When a neutral Zn-on-W antisite (Zn$_{\mathrm{W}}$) in WRu$_{2}$Zn (space group Fm-3m, cubic) (32-atom simulation cell, with respect to the elemental phases) is calculated with vdW-DF3-opt1 (remark: doubtful: it includes the strain energy of another functional's geometry), the defect formation energy is 0.7 eV. When a neutral Sc-on-La antisite (Sc$_{\mathrm{La}}$) (site 1 of 2) in La$_{3}$Y$_{2}$ScTe$_{6}$ (space group C2/m, monoclinic) (36-atom simulation cell, with respect to the elemental phases) is calculated with PET-OMAD-S (machine-learned potential), the defect formation energy is 0.9 eV.